KPbFeOF6 [P21/m] by r2SCAN+U → largest sphere-integrated spin magnetic moment 4.03 μB